HSE06 hybrid DFT predicts that Pt5InP (P4/mmm) has a formation enthalpy of -0.64 eV atom⁻¹.